At the DFT (r2SCAN) level, trigonal Sn2Hf11N10 (P-3m1, No. 164) shows a volume per atom of 13 Å^3/atom. At the hybrid DFT (HSE06) level, rhombohedral ThPd7Ca8F48 (R-3, No. 148) shows a magnetization M of 0.0 μB/atom. At the DFT (r2SCAN) level, Zr16Ge16Sb5As2Te9 (P2) shows a shear modulus of 64 GPa and a modulus of elasticity of 158 GPa. At the r2SCAN+rVV10 level, a neutral Bi vacancy in NaBiS2 (C2/m) (Bi-rich) shows an E_f of 3.4 eV. At the DFT (r2SCAN) level, the (10-3) face of monoclinic BiAl8Zn8As7S8 (Cm, No. 8) shows a surface energy σ of 0.6 J m-2. At the hybrid DFT (HSE06) level, monoclinic ZnMg4O5 (C2/c, No. 15) shows a computed minimum direct energy gap of 5.11 eV, a crystal density of 4.30 g/cc and a decomposition energy (negative if stable) of 23 meV per atom. At the r2SCAN+rVV10 level, triclinic Bi31GdO16Se32 (P1, No. 1) shows a crystal density of 8.07 g/cc, a decomposition energy (negative if stable) of 54 meV per atom and an atomisation energy per atom of 3.49 eV atom⁻¹. According to r2SCAN+rVV10, HgIn2Se4 (I-4) has a shear modulus of 16 GPa and a modulus of elasticity of 41 GPa. According to r2SCAN+rVV10, tetragonal NiSr2BON (P4/nmm, No. 129) has a crystal density of 5.30 g/cc, a decomposition energy (negative if stable) of 16 meV per atom, an atomisation energy per atom of 5.38 eV atom⁻¹ and a D(EF) of 0.03 per eV per atom. At the DFT (r2SCAN) level, tetragonal Au3ScSm2Sb4 (I-42d, No. 122) shows a shear modulus of 36 GPa and a modulus of elasticity of 96 GPa. At the r2SCAN+U level, the point defect V_O^{×} in monoclinic WAs2O7 (C2, No. 5) (in the oxygen-rich limit) shows an E_f of 0.6 eV. According to r2SCAN+rVV10, the (105) surface of Ca3CdSe4 (I4/mmm) has a surface energy σ of 0.7 J m-2. At the DFT (r2SCAN) level, the (101) surface of SrLaNiCu2 (Cmcm) (no spin) shows a surface energy σ of 0.8 J m-2. According to DFT (r2SCAN), monoclinic ZnAgF4 (P21/c, No. 14) has a surface energy weighted by Wulff facet area fractions of 0.37 J m-2, a surface area fraction of the dominant form on the equilibrium crystal shape of 48 %, a flatness of the crystal's equilibrium form of 2.04, a Wulff shape elongation of 1.02, a Wadell sphericity of the Wulff polyhedron of 0.82 and a 5 nm particle formation energy of -1.891 eV atom⁻¹. According to the study of doping limits (r2SCAN+rVV10, against HSE06's band edges), orthorhombic AlCu3Rb2S4 (Ibam, No. 72) has a p-type doping limit relative to the valence band maximum of -0.11 eV and an EC − EF at the n-type doping limit of 1.73 eV. At the DFT (r2SCAN) level, WSi2P4 (P63/mmc) shows a volume per atom of 19 Å^3/atom. According to DFT (r2SCAN), the (112) face of tetragonal AlGaZrGe (I-4m2, No. 119) has a surface energy σ of 0.9 J m-2. According to hybrid DFT (HSE06), monoclinic IrYO4 (P21/c, No. 14) has a computed minimum direct energy gap of 1.30 eV. According to r2SCAN, against HSE06's band edges, the point defect P_S in rhombohedral Zn3CdSeS3 (R3m, No. 160) has a donor level below the CBM of 2.39 eV, an acceptor transition level relative to the valence band maximum of 0.86 eV and a depth of the deepest CTL from the closest band edge of 0.86 eV. According to DFT (r2SCAN), Ba3Sc2N4 (C2/c) has a volume per atom of 20 Å^3/atom. At the DFT (r2SCAN) level, tetragonal HgPd9Zr2 (P4/mmm, No. 123) shows a heat of formation of -0.7 eV atom⁻¹. According to DFT (LDA), the (12-32) surface of Zr2W3Re (R-3m) has an E_vac − EF of 4.2 eV. At the r2SCAN+D4 level, Sb2As2OSe2S3 (P-1) shows a shear modulus of 13 GPa and a modulus of elasticity of 32 GPa. At the DFT (r2SCAN) level, the point defect H_i in niningerite (magnesium sulfide) shows a binding energy for single-H insertion of -2.79 eV, a volume change on inserting one H atom of 4.0 Å³ and a Δμ_tot of the cell upon incorporation of a single H atom of 1 μB.